{"compound": "substrate-free Hf0.5Zr0.5O2 film with a thickness of 8 cation layers, cut parallel to the (110) plane of the polar Pca21 crystal", "system": "polar axis c, Hf and Zr in alternate planes, with 1 NH3 taken up on each face per 37 Å² cell", "method": "one-shot HSE06 on r2SCAN+rVV10 orbitals and geometries", "remark": "not checked against measurements; sensitive to the arrangement of H; the k-mesh can miss a band edge", "ionization energy averaged over both surfaces [eV]": 6.66, "electron affinity averaged over both surfaces [eV]": 1.13, "calculated band gap (counting any surface states) [eV]": 5.53}
{"compound": "a rearranged form of amorphous Al2O3 with OH, after replacing 0.9 OH per nm² by Br", "system": "1.11 nm² cell", "method": "r2SCAN+rVV10", "remark": "from a provisional projection; one patch of a glass that a learned potential made", "ICOHP(Br-Al), mean for added Br bonded to 1 Al [eV]": -6.15, "mean Br-Al bond order (ICOBI) for added Br bonded to 1 Al": 0.78}